Simulation summary

With r²SCAN, we obtain for MoReOsB6 in Ama2 a total magnetic moment per atom of 0.00 μB per atom. With r²SCAN, we obtain for orthorhombic perovskite calcium ruthenium trioxide a total magnetic moment per atom of 0.40 μB per atom. Calculations on Er2Mo2O7 in I41/a with r2SCAN+U (remark: 4f moments left out) yield a total magnetic moment per atom of 0.36 μB per atom. Calculations on LiCo4GaO8 in P213 with r2SCAN+U yield a total magnetic moment per atom of 0.00 μB per atom. With r²SCAN, we obtain for YZrONS in P-3m1 a total magnetic moment per atom of 0.00 μB per atom. Calculations on GdScWO6 in Pna21 with r²SCAN (remark: the magnetic order is undecided) yield a total magnetic moment per atom of 0.00 μB per atom. With r²SCAN, we obtain for Fe2CoAs2P4 in P-1 a total magnetic moment per atom of 0.00 μB per atom. With HSE, we obtain for Na3Li3Lu4O9 in P21/m a total magnetic moment per atom of 0.00 μB per atom.